[transition-state theory on HSE06-D3(BJ)//r²SCAN+rVV10] α-cristobalite SiO2(101) with 4.9 F per nm², etch step (*O)SiF3 + CF4(g) → *OCF3 + SiF4(g) (CF4 breaking the last Si-O back bond; once the site has reacted with 2 HF), 1.63 nm² cell (remark: r2SCAN+rVV10 missed its lab check on barriers): common logarithm of the rate in s⁻¹ per empty site for crossing the barrier from the gas at 1 Torr and 25 °C = -63.0, common logarithm of the rate in s⁻¹ per empty site for crossing the barrier from the gas at 1 Torr and 250 °C = -35.5, common logarithm of the rate in s⁻¹ per empty site for crossing the barrier from the gas at 1 Torr and 600 °C = -20.6
[transition-state theory on HSE06-D3(BJ)//r²SCAN+rVV10] H-terminated Si(001)-(2×1) stepped surface whose SB step edges are not rebonded, reaction AsH3(g) + H* → AsH2* + H2(g) (exchange with a surface group; the two bonds swap partners) at a surface Si atom at a step's edge, 4.73 nm² slab cell (remark: not checked against measurements): lg(r/s⁻¹) per free surface site, gas → TS, 1 Torr, 400 °C = -10.3, lg(r/s⁻¹) per free surface site, gas → TS, 1 Torr, 600 °C = -7.2, lg(r/s⁻¹) per free surface site, gas → TS, 1 Torr, 800 °C = -5.2, lg(r/s⁻¹) per free surface site, gas → TS, 1 Torr, 1000 °C = -3.8, log10[k(400 °C)/s⁻¹], starting from the adsorbed state = -3.1, log10[k(600 °C)/s⁻¹], starting from the adsorbed state = 0.3
[transition-state theory on rev-vdW-DF2//r²SCAN+rVV10] otherwise H-covered Si(001)-2×1, reaction SnH4(g) → SnH3* + H* (dissociative adsorption) at the two atoms of one dimer (bare Ge and bare Ge), 2.36 nm² cell (remark: r2SCAN+rVV10 missed its lab check on barriers): lg(r/s⁻¹) per free surface site, gas → TS, 1 Torr, 400 °C = 3.6, lg(r/s⁻¹) per free surface site, gas → TS, 1 Torr, 600 °C = 3.3, lg(r/s⁻¹) per free surface site, gas → TS, 1 Torr, 800 °C = 3.3, lg(r/s⁻¹) per free surface site, gas → TS, 1 Torr, 1000 °C = 3.2, log10[k(400 °C)/s⁻¹], starting from the adsorbed state = 10.8, log10[k(600 °C)/s⁻¹], starting from the adsorbed state = 11.1